Calculated properties

## CuAgTe4O10 (space group No. 2)
HISS results
calculated band gap: 2.1 eV

## Lu7InO12 (space group No. 6)
optB88-vdW results
calculated band gap: 2.4 eV

## Mn3Mo (space group Immm), -0.8% biaxial strain in the (001) plane
WC results
calculated band gap: 0.0 eV

## Nb9Fe2Ru (space group No. 12), +1% equibiaxial strain in (001)
PBEsol results
calculated band gap: 0.0 eV

## Li2TlAsI6 (space group No. 148), +2% strain along [0001], no Poisson relaxation
WC results
calculated band gap: 1.9 eV

## MnAsS4 (space group No. 12)
MS-PBEl results
calculated band gap: 0.0 eV

## Nb2FeMn (space group No. 225)
HSEsol results
calculated band gap: 0.0 eV

## Mg2SiO4 (space group No. 122)
MVS results
calculated band gap: 5.7 eV
measured: Mg2SiO4 (forsterite, Pnma): band gap 8.7 eV (300 K, normal-incidence specular reflectance)